r2SCAN predicts that AgZn$_8$Ga$_5$ (I$\bar{4}$, tetragonal) has a R at λ = 450 nm of 78 %, a R at λ = 550 nm of 78 %, a R at λ = 633 nm of 78 % and a R at λ = 650 nm of 78 %. r2SCAN predicts that Y$_5$IrAg$_4$ (P4/mmm, tetragonal) has a R at λ = 450 nm of 35 %, a R at λ = 550 nm of 39 %, a R at λ = 633 nm of 51 % and a R at λ = 650 nm of 53 %. r2SCAN predicts that LaMg3In2 (C2/m) has a R at λ = 450 nm of 64 %, a R at λ = 550 nm of 65 %, a R at λ = 633 nm of 65 % and a R at λ = 650 nm of 65 %. r2SCAN gives MgHfRhCu (F$\bar{4}$3m, cubic) a R at λ = 450 nm of 42 %, a R at λ = 550 nm of 34 %, a R at λ = 633 nm of 37 % and a R at λ = 650 nm of 39 %. r2SCAN gives Ta$_2$Ni$_9$Ga (P4/mmm, tetragonal) a R at λ = 450 nm of 61 %, a R at λ = 550 nm of 61 %, a R at λ = 633 nm of 59 % and a R at λ = 650 nm of 59 %. r2SCAN predicts that SrCaLa$_2$In$_4$ (R$\bar{3}$m, rhombohedral) has a R at λ = 450 nm of 66 %, a R at λ = 550 nm of 69 %, a R at λ = 633 nm of 65 % and a R at λ = 650 nm of 63 %. r2SCAN gives La2YRh4As3 (P-4m2) a R at λ = 450 nm of 48 %, a R at λ = 550 nm of 48 %, a R at λ = 633 nm of 48 % and a R at λ = 650 nm of 47 %. r2SCAN gives Rh$_2$PdPt$_3$ (P4/mmm, tetragonal) a R at λ = 450 nm of 74 %, a R at λ = 550 nm of 77 %, a R at λ = 633 nm of 79 % and a R at λ = 650 nm of 79 %. r²SCAN+rVV10 predicts that NaCl-type YbSe has a R at λ = 450 nm of 16 %, a R at λ = 550 nm of 15 %, a R at λ = 633 nm of 20 % and a R at λ = 650 nm of 21 %. r2SCAN gives Nb$_{12}$PdAl$_3$ (Pmmm, orthorhombic) a R at λ = 450 nm of 58 %, a R at λ = 550 nm of 62 %, a R at λ = 633 nm of 65 % and a R at λ = 650 nm of 65 %. r2SCAN gives Sr3Au2 (P4/mbm) a R at λ = 450 nm of 58 %, a R at λ = 550 nm of 63 %, a R at λ = 633 nm of 70 % and a R at λ = 650 nm of 70 %. r2SCAN predicts that La$_{12}$Ni$_6$P (Im$\bar{3}$, cubic) has a R at λ = 450 nm of 51 %, a R at λ = 550 nm of 53 %, a R at λ = 633 nm of 55 % and a R at λ = 650 nm of 56 %. r2SCAN predicts that NiPdPtZn (I$\bar{4}$m2, tetragonal) has a R at λ = 450 nm of 63 %, a R at λ = 550 nm of 63 %, a R at λ = 633 nm of 61 % and a R at λ = 650 nm of 61 %. r2SCAN gives LaScAg (P4/nmm) a R at λ = 450 nm of 48 %, a R at λ = 550 nm of 61 %, a R at λ = 633 nm of 61 % and a R at λ = 650 nm of 61 %. r2SCAN gives Ca$_3$Al$_5$ (P6$_3$/mmc, hexagonal) a R at λ = 450 nm of 57 %, a R at λ = 550 nm of 58 %, a R at λ = 633 nm of 54 % and a R at λ = 650 nm of 54 %. r2SCAN predicts that YRuP (Pnma) has a R at λ = 450 nm of 44 %, a R at λ = 550 nm of 42 %, a R at λ = 633 nm of 43 % and a R at λ = 650 nm of 44 %.